With r2SCAN, we obtain for an H atom (of a hydroxyl; nearest O at 0.970 and 2.25 Å; its O has Ga at 1.86 Å (which has 5 O), Ga at 1.95 Å (5 O)) at interstitial H (charge +1; as a hydroxyl; nearest metals Ga at 2.3 Å, Ga at 2.3 Å, Ga at 2.8 Å, Ga at 2.8 Å and Ga at 3.2 Å) in amorphous Ga2O3 (remark: such values missed their lab check, which had only other elements; a learned potential made the glass) a ²H quadrupole coupling C_Q (eQV_zz/h) of 0.284 MHz and an EFG asymmetry parameter η of 0.08.

With transition-state theory on HSE06-D3(BJ)//r2SCAN+rVV10, we obtain for the reaction O-H* + Ru(EtCp)2 → O-Ru(EtCp)* + EtCpH (Ru(EtCp)2 = bis(ethylcyclopentadienyl)ruthenium) at a full inhibitor layer of octylphosphonic acid (bound by OctPO3H2 + OH* → PC8H18O3* + H2O; 0.7 per nm²) on methylated a-SiO2 (SiOCH model) with 2.8 Si-CH3 and 1.4 OH per nm² (1.45 nm² supercell, gas pressure 10 Pa) (remark: not checked against measurements; one patch of a glass that a learned potential made; the slab may have a lower form; with estimated vibrations) a log10[k(250 °C)/s⁻¹] for the adsorbed precursor state reacting of -11.7.

Calculations on an O atom (in ClMoO2; bonded to Mo, and to Ru of the surface; one of 2 alike) of the adsorbed product of the step MoO2Cl2 → MoO2Cl* + Cl* on pristine Ru(0001) (adsorbate coverage of 0.99 per nm²) with r2SCAN ΔSCF on r2SCAN+rVV10 geometries (remark: not checked against measurements; the product may have lower forms) yield an O 1s binding energy shift relative to O bonded to Mo in gas-phase MoO2Cl2 (work function of the adsorbate-free surface added) of -3.39 eV, a ΔBE_initial(O 1s) vs. O bonded to Mo in MoO2Cl2(g), with Φ of the adsorbate-free surface added of -0.43 eV and an electronic relaxation part of the work-function-corrected oxygen 1s XPS shift vs. O attached to Mo in MoO2Cl2 vapour (Φ of the adsorbate-free surface added) of -2.96 eV.

Calculations on CNMe adsorbed on hydroxylated α-Al2O3(0001), with 15.3 bridging OH per nm² (molecular adsorption, coverage 0.73 nm⁻²) with r2SCAN+rVV10 yield a smallest interatomic distance between non-bonded adsorbate C and surface H atoms of 2.25 Å, a largest adsorption-induced change in C-H bond length of 0.006 Å and a largest adsorption-induced change in C-N bond length of 0.003 Å.

Calculations on the gas-phase dissociative electron attachment e⁻ + AlH(NMe3) → AlH⁻ + NMe3 with r2SCAN-D4//ωB97X-D3(BJ) (remark: not checked against measurements) yield a thermochemical onset at 0 K of 0.36 eV.

With transition-state theory with Eckart tunneling on ωB97M-V//ωB97X-D3(BJ), we obtain for the gas-phase ligand exchange TiBr4 + BCl3 → TiBr3Cl + BBrCl2 (remark: not checked against measurements) a log10 of the ratio of reaction rate to collision rate at 100 °C in the high-pressure limit of -11.5, a log10 of the ratio of reaction rate to collision rate at 200 °C in the high-pressure limit of -10.1, a log10 of the ratio of reaction rate to collision rate at 300 °C in the high-pressure limit of -9.2 and a log10 of the ratio of reaction rate to collision rate at 400 °C in the high-pressure limit of -8.5.

With r2SCAN, we obtain for substitutional Ga on the P site (Ga_P) in zinc-blende InP (spin-polarized, total moment 2 μB at charge state 0 and 1 μB at charge state -1) (remark: the spin is unsure; such values missed their lab check) an E_rel (q = 0, from the q = -1 geometry) of 0.20 eV, a Huang-Rhys parameter for charge state 0, from the relaxed geometry of charge state -1 of 15, a 1D effective phonon energy ħΩ, charge 0, 0/-1 CCD of 12 meV, an E_rel (q = -1, from the q = 0 geometry) of 0.23 eV, a Huang-Rhys parameter for charge state -1, from the relaxed geometry of charge state 0 of 17 and a 1D effective phonon energy ħΩ, charge -1, 0/-1 CCD of 13 meV.

With LAK on r2SCAN geometries, we obtain for an O atom (bonded to 3 In and 1 Zn; 2.65 Å from the defect) at an O vacancy holding one H (charge +1; as H on metal; the missing O was bonded to 3 In and 1 Zn; nearest metals In at 1.8 Å, In at 2.5 Å, In at 2.8 Å, In at 2.9 Å and Zn at 3.0 Å) in amorphous InGaZnO4 of low density (5.53 g/cm³) (remark: such values missed their lab check; a learned potential made the glass; the sign means little, as η is near 1) an oxygen-17 quadrupolar coupling C_Q of -2.88 MHz.

With r2SCAN, we obtain for Fe on a lattice site (Fe_Si) in diamond cubic Si in Fd-3m (q = -1, 1 unpaired spin) (remark: rough, as its electronic state depends on the k-points) a separation between the iron atom and each of its 3 nearest silicon atoms of 2.25 Å, a Fe–Si bond-stretching force constant (3 nearest Si neighbours) of 8.1 eV/Å², a 4th shortest Fe–Si interatomic distance of 2.28 Å and a Fe–Si stretching force constant for the 4th nearest Si atom of 8.2 eV/Å².

Calculations on the gas-phase dissociation TaF4(OH) → TaF3(OH) + F with r2SCAN-D4//ωB97X-D3(BJ) (remark: not checked against measurements) yield a 0 K bond dissociation energy of 6.11 eV.

Calculations on the initial uptake of MoCl5 after the inhibitor N,N-dimethylaniline (100 Pa; a layer with a one-molecule gap in each cell wherever it stays) on bare Mo(110) versus amorphous SiO2 with 4.1 OH per nm² (precursor at 10 Pa) with transition-state theory on optB88-vdW//r2SCAN+rVV10 (no better than guessing on published processes) (remark: r2SCAN+rVV10 missed its lab check on sticking probabilities; first steps on ideal surfaces, not a film's selectivity; one patch of a glass that a learned potential made; the slab has a lower form; this approach missed its lab check on selectivity; uptake on Mo(110) may be too high; uptake on SiO2 may be too low) yield a lg of the substrate-to-substrate uptake rate ratio, Mo(110) divided by SiO2, T = 250 °C of 0.0, a lg of the substrate-to-substrate uptake rate ratio, Mo(110) divided by SiO2, T = 400 °C of 0.4 and a lg of the substrate-to-substrate uptake rate ratio, Mo(110) divided by SiO2, T = 550 °C of 1.0.

Calculations on H at the Σ5 (001) twist GB in fcc Ir (one solute per 0.74 nm² of boundary area) with PBEsol (remark: only its sign in r2SCAN was checked against measurements) yield an effect of solute on work of separation, per solute atom, Rice-Wang (positive = cohesion-enhancing, negative = embrittling), ground-state solute site on either fracture surface of -1.04 eV.

With HSEsol, we obtain for Ti on Sn's site in rutile SnO2 in P42/mnm (in its lowest form at each charge) (remark: the supercell may bias an open shell's anisotropy; not checked against measurements) a biaxial strain coefficient of the formation energy ((001) plane, tensile strain positive) in charge state +1, Fermi energy at the valence-band maximum of 46 meV/% and a ∂E_form/∂ε for [100] uniaxial loading with free lateral relaxation, tensile strain positive, charge +1, Fermi energy at the VBM of 9 meV/%.

Calculations on diethyl sulfide adsorbed on amorphous HfO2 with 6.7 OH/nm² (A = 1.19 nm² per cell) with transition-state theory on rev-vdW-DF2//r2SCAN+rVV10 (remark: not checked against measurements; one patch of a glass that a learned potential made) yield an Arrhenius activation energy of molecular desorption at 250 °C of 0.92 eV, a common logarithm of k_des in s⁻¹ for the molecularly adsorbed species leaving intact at 150 °C of 5.9, a common logarithm of k_des in s⁻¹ for the molecularly adsorbed species leaving intact at 250 °C of 8.0, a common logarithm of k_des in s⁻¹ for the molecularly adsorbed species leaving intact at 350 °C of 9.4 and a common logarithm of k_des in s⁻¹ for the molecularly adsorbed species leaving intact at 450 °C of 10.4.

With PBE0-D3(BJ), we obtain for the gas-phase reaction AsH2(NMe2) → AsH + HNMe2 an absolute value of the TS imaginary frequency of 1497 cm⁻¹, a R_TS(As-H) for bond breaking of 1.639 Å, a R_TS(As-N) for bond breaking of 2.021 Å and a d_TS(N-H), forming bond of 1.402 Å.

With r2SCAN, we obtain for Al-doped Si3Ge (P-4m2, 6.25% of Ge sites substituted, 7.5×10²⁰ cm⁻³) (ordered alloy, neutral dopants in a periodic supercell, undoped r2SCAN lattice parameters, without SOC) (remark: not checked against measurements) a doped-to-undoped band velocity ratio at the Fermi surface, corrected for supercell band folding of 0.98, a band-unfolding weight on the Fermi surface of 92 %, an Al-derived fraction of the band at the Fermi level E_F of 3.1 % and a projection of the pristine host band onto the atom the dopant replaces, at the Fermi surface of 2.1 %.